Simulation summary

Within HISS+SOC, Mg4RhAg (P4/mmm, No. 123) is found to have a V/N of 18 Å³ per atom.
Ba2NaIn (Fm-3m) was studied in LDA, where its V/N equals 37 Å³ per atom.
Within PBEsol, V5Pt3 (P-4m2, No. 115) is found to have a V/N of 14 Å³ per atom.
YGaF6 (Fm-3m, No. 225) was studied in PBEsol, where its V/N equals 17 Å³ per atom.